Calculated properties

Q: What does WC give for a sheet of MoS2 (-2.4% biaxial strain in its plane)?
A: The calculated smallest direct gap is 2.073 eV.